First-principles data

Calculations on a (0001)-oriented surface of Y5Ge3 (yttrium germanide) (space group P63/mcm) (outermost layer 2 Y, subsurface Y3Ge3) with DFT (r2SCAN) yield an E_vac − E_F of 2.4 eV.
Calculations on a (100)-oriented surface of arsenopyrite (FeAsS) (outermost layer S, subsurface Fe) with DFT (r2SCAN) yield an E_vac − E_F of 5.1 eV.
With DFT (r2SCAN), we obtain for the (110) surface of BaMg4Sn2 (space group P42/mnm) (ending in half a plane of Mg over Mg2Sn) an E_vac − E_F of 3.6 eV.
Calculations on a (102)-oriented surface of BiMoO4 (bismuth molybdenum oxide) (space group Cmcm) (outermost layer O (out of BiMoO4), subsurface BiMoO3 (out of BiMoO4) and BiMoO4) with DFT (r2SCAN) yield an E_vac − E_F of 4.7 eV.
Calculations on a (100)-oriented surface of Zr-Nb-Pd compound Zr2NbPd (space group P4/mmm) (outermost layer a half-occupied layer of Zr, subsurface NbPd) with DFT (r2SCAN) yield an E_vac − E_F of 3.1 eV.
With DFT (r2SCAN), we obtain for a (001)-oriented surface of Sr2Au3InGe4 (strontium gold indium germanide) (space group P-4m2) (outermost layer a half-occupied layer of Ge, subsurface Sr) an E_vac − E_F of 4.1 eV.
With DFT (r2SCAN), we obtain for a (101)-oriented surface of Cr3PtN (chromium platinum nitride) (space group P-4m2) (outermost layer CrPtN, subsurface 2 Cr) an E_vac − E_F of 4.5 eV.
Calculations on a (101)-oriented surface of Pt5SnP (platinum tin phosphide) (space group P4/mmm) (outermost layer Pt, subsurface Pt and SnP) with DFT (r2SCAN) yield an E_vac − E_F of 4.7 eV.
Calculations on a (101)-oriented surface of Sr-In compound SrIn4 (space group I4/mmm) (outermost layer Sr, subsurface In) with DFT (r2SCAN) yield an E_vac − E_F of 2.6 eV.
Calculations on a (110)-oriented surface of Ti-Cr-Rh compound Ti2CrRh (space group P4/mmm) (outermost layer Ti2CrRh, subsurface Ti2CrRh) with DFT (r2SCAN) yield an E_vac − E_F of 4.3 eV.
With DFT (r2SCAN), we obtain for a (131)-oriented surface of TaVB3 (tantalum vanadium boride) (space group Cmcm) (outermost layer B, subsurface B and VB) an E_vac − E_F of 4.6 eV.
Calculations on a (001)-oriented surface of Mn-Ni-Ga-Al compound Mn2Ni4GaAl (space group P4/mmm) (outermost layer 2 Ni, subsurface MnAl) with DFT (r2SCAN) yield an E_vac − E_F of 4.4 eV.